{"compound": "Mg2TeO5", "space_group": "C2/c", "system": "(100) surface", "method": "DFT (r2SCAN)", "surface energy [J/m²]": 1.10}
{"compound": "rhombohedral Zn3Al2Te6 (10-10)", "space_group": "No. 146", "method": "DFT (r2SCAN)", "remark": "may be polar", "surface energy [J/m²]": 0.41}
{"compound": "triclinic Rb2Li2SiO4 (101)", "space_group": "No. 2", "method": "DFT (r2SCAN)", "surface energy [J/m²]": 0.40}
{"compound": "LiY2GaO", "space_group": "P4/mmm", "system": "(100) surface", "method": "DFT (r2SCAN)", "surface energy [J/m²]": 1.23}
{"compound": "monoclinic Fe5Co4Ge (110)", "space_group": "No. 12", "method": "DFT (r2SCAN)", "surface energy [J/m²]": 2.55}
{"compound": "orthorhombic Ti2CuSi4 (010)", "space_group": "No. 63", "method": "DFT (r2SCAN)", "surface energy [J/m²]": 1.79}
{"compound": "trigonal Fe5Si (01-12)", "space_group": "No. 164", "method": "DFT (r2SCAN)", "surface energy [J/m²]": 2.28}
{"compound": "tetragonal BeZnSi2P4 (110)", "space_group": "No. 82", "method": "r²SCAN+rVV10", "surface energy [J/m²]": 1.23}
{"compound": "tetragonal AgMg2AlSe4 (110)", "space_group": "No. 121", "method": "DFT (r2SCAN)", "surface energy [J/m²]": 0.50}
{"compound": "orthorhombic LaPtSi2 (131)", "space_group": "No. 63", "method": "DFT (r2SCAN)", "surface energy [J/m²]": 1.26}
{"compound": "CaAu", "space_group": "Cmcm", "system": "(101) surface", "method": "DFT (r2SCAN)", "surface energy [J/m²]": 0.70}
{"compound": "hexagonal LuFeO3 (11-20)", "space_group": "No. 185", "method": "DFT (r2SCAN)", "surface energy [J/m²]": 1.12}